Simulation summary

one Cr atom on defect-free freestanding single-layer 1H-NbS2, at the site where it adsorbs by rev-vdW-DF2 (remark: the same calculation in r2SCAN+rVV10 missed its lab check) -> d⊥ from the sheet mid-plane 2.19 Å
fluorine-on-oxygen substitutional defect in InGaZnO4 (amorphous, low density, 5.53 g/cm³), fourfold O site in the pristine host, with Ga at 1.91 Å and Zn at 2.01, 2.03 and 2.19 Å by HSE06 (relaxed in HSE06) (remark: a learned potential made the glass; not checked against measurements; one site in one model) -> reaction energy Er for occupying the vacant O site from ½F2 (charge state going from 0 to +1, electron chemical potential at the CBM, negative if downhill) -4.81 eV, reaction energy Er for occupying the vacant O site from ½F2 (charge state going from +2 to +1, electron chemical potential at the CBM, negative if downhill) -4.67 eV
gas-phase dissociative ionization e⁻ + B(CH2SiMe3)Cl2 → BCl2 + CH2SiMe3⁺ (rearranged) + 2 e⁻ by ωB97M-V//ωB97X-D3(BJ) (remark: not checked against measurements) -> thermodynamic threshold energy at 0 K 11.09 eV
amorphous In-Ga-O with In:Ga = 1:5, O atom (bonded to 3 Ga at 1.82 to 1.97 Å) (the lower in coupling of 2 such), undefected host, quenched structure no. 2 by DFT-r2SCAN (remark: such values missed their lab check; a learned potential made the glass) -> nuclear quadrupole coupling constant C_Q of ¹⁷O 5.36 MHz, asymmetry parameter of the nuclear quadrupole interaction 0.45